Mo((CH3)3CN)2Cl2 adsorbed on Mo(110) precovered with 5.7 CH3 per nm², 1.75 nm² cell by r²SCAN+rVV10//rev-vdW-DF2 (remark: the same calculation in rev-vdW-DF2 missed its lab check on clean surfaces; a ligand has nearly left the adsorbed molecule) => E_ads (negative if bound) -2.94 eV
NO on Ru(0001) with 3.1 Me-amd nm⁻² preadsorbed, 1.59 nm² cell, Me-amd: N,N'-dimethylacetamidinate by RPBE//rev-vdW-DF2 (remark: the same calculation in rev-vdW-DF2 missed its lab check on clean surfaces; the layer rearranges into a higher form than its reference, and a lower one may exist) => E_ads (negative if bound) -1.78 eV
N2(ads) on O-precovered Ir(111) with an O areal density of 9.7 × 10^14 cm⁻², 1.03 nm² cell by r²SCAN+rVV10//rev-vdW-DF2 (remark: the same calculation in rev-vdW-DF2 missed its lab check on clean surfaces; the search may have missed a lower arrangement of the layer) => E_ads (negative if bound) -0.17 eV
HF adsorbed on Rh(111) precovered with 9.9 F per nm², 1.01 nm² cell by rev-vdW-DF2 (remark: this method missed its lab check on clean surfaces; an adsorbed state may be short-lived) => E_ads (negative if bound) -0.73 eV
Si2H6 on GaN(0001) where each top Ga atom carries either NH2 (three in four) or NH3 (one in four), coverage 0.95 per nm², intact by r²SCAN+rVV10 (remark: not checked against measurements; the slab has an unscreened polarization field) => adsorption energy E_ads (negative = exothermic) -0.33 eV